{"formula": "Cu3AlAs2", "sg": "Cm", "xc": "r²SCAN+rVV10", "atomic volume [A^3/atom]": 16.4}